Task: estimate the DFT-r2SCAN result for MgCdZn2Te4 in Amm2.
Answer: a-axis lattice constant 4.448 Å, unit-cell edge length b 8.883 Å and c-axis lattice parameter 12.74 Å

Task: estimate the DFT-r2SCAN result for a Mg_Li center in Li₂LaAlO₄ in I-42m, no. 121 (on 1 of 8 sublattice sites).
Answer: energy of substitution 2.30 eV

Q: What does DFT-HSE06 give for a Ba_La center in LaRuPdSi₂ in I-4m2, no. 119 (on 1 of 9 sublattice sites)?
A: The DOS near EF (about ±0.4 eV) is 0.339 states/eV per atom.

Task: estimate the MACE-MPA-0 (machine-learned potential) result for a BaFeP(101) slab in P4/nmm, no. 129 (thickness t = 10.6 Å).
Answer: E_surf 0.82 J m-2

Task: estimate the rev-vdW-DF2 result for Ta₄NiAl in P4/mcc, no. 124.
Answer: DOS near EF (about ±0.4 eV) 0.763 states/eV per atom

Task: estimate the mBJ result for YScNb₂O₈ in P2, no. 3.
Answer: calculated E_gap 4.28 eV

Task: estimate the PET-OMAD-S (machine-learned potential) result for Cd substituting for In (3-fold site) in Ba2AgIn2 in C2/m (1 in 12).
Answer: energy of substitution 0.31 eV

Task: estimate the DFT-r2SCAN result for a V_Zr× center in ZrTi₂N₃ in P-3m1, no. 164 (supercell of 48 atoms).
Answer: DOS near EF (about ±0.4 eV) 0.367 states/eV per atom

Q: What does r²SCAN+rVV10 give for a Fe_Mg center in MgC₂ in P4₂/mnm, no. 136 (on 1 of 16 sublattice sites)?
A: The cell spin magnetic moment is 2 μB and the highest spin moment of any atom is 1.953 μB.

Q: What does DFT-HSE06 give for a Pd₂NiGe₄(10-11) slab in R-3m, no. 166 (thickness t = 9.9 Å) (remark: doubtful: it includes the strain energy of another functional's geometry)?
A: The E_surf is 0.82 J m-2.

Task: estimate the DFT-PBEsol result for a V_Br× center in a sheet of YHBrI (supercell of 36 atoms) (remark: doubtful: differences from other cells or methods may come from unequal k-meshes, smearings or other settings).
Answer: highest spin moment of any atom 0.058 μB

Task: estimate the BEEF-vdW result for a two-dimensional (2D) nanosheet of Hf₃TaS₂Se₆ in P2/m, no. 10 (thickness of 2 layers).
Answer: work function 5.22 eV

Task: estimate the PET-OMat-S (machine-learned potential) result for a S_As center (site 6 of 6) in GaAlBAs₃ in Pm, no. 6 (on 1 of 24 sublattice sites).
Answer: energy of substitution 0.20 eV

Q: What does r²SCAN+rVV10 give for a Cr_Ti× center in TiCrIr₆ in P4/mmm, no. 123 (supercell of 32 atoms)?
A: The DOS near EF (about ±0.4 eV) is 0.728 states/eV per atom, the spin polarisation near the Fermi level is 28.98 %, the cell spin magnetic moment is 6.016 μB and the highest spin moment of any atom is 2.349 μB.

Q: What does AM05 give for a S_O center (next to 2 H and 1 Se) in CaH₄SeO₆ in C2/c, no. 15 (on 1 of 12 sublattice sites) (remark: doubtful: it includes the strain energy of another functional's geometry)?
A: The energy of substitution is 2.37 eV.

Task: estimate the DFT-HSE06 result for a LiTlHgTe₂(001) slab in C2/m, no. 12 (thickness t = 9.1 Å).
Answer: calculated E_gap 1.95 eV

Task: estimate the HSEsol result for an ordered Ta₀.₈Nb₀.₂Mo(110) slab in P4/mmm, no. 123 (thickness t = 4.5 Å) (remark: doubtful: it includes the strain energy of another functional's geometry).
Answer: E_surf 3.23 J m-2

Q: What does DFT-PBEsol give for Ag₆Cu₃Al₂In in C2/m, no. 12?
A: The volume per atom is 15.4 Å³/atom.

Q: What does optB88-vdW give for a (101) film of RbIF (about 8 Å thick (on the ordered crystal's own axes))?
A: The VBM depth below vacuum is 4.18 eV.

Q: What does DFT-r2SCAN give for Sb substituting for S (3-fold site) in Ba2LaCu5S6 in C2/m (1 in 12)?
A: The energy of substitution is 2.39 eV.

Task: estimate the AM05 result for Ag₂Zn₃Ga₂ in C2/m, no. 12 (remark: doubtful: it includes the strain energy of another functional's geometry).
Answer: enthalpy of formation 0.00 eV/atom

Task: estimate the vdW-DF result for a two-dimensional (2D) nanosheet of Hf₃Ti₂S₄Se₆ in Cm, no. 8 (layer count 1).
Answer: conduction band minimum below the vacuum level 5.32 eV

Q: What does r²SCAN-L give for BaSrCrNbO₆ in F-43m, no. 216 (remark: not the ground state)?
A: The enthalpy of formation is -2.98 eV/atom.

Task: estimate the EAM (force field) result for TaW7 in P-4m2.
Answer: volume per atom 16.8 Å³/atom